r²SCAN run on RuAl (CsCl structure) Σ3 (112)[1-10] STGB containing Mn substituted for Ru, segregant areal density 1.15 nm^-2 (remark: not checked against measurements) finished: segregation energy relative to the equivalent site in bulk RuAl (negative if bound), most stable site = -0.29 eV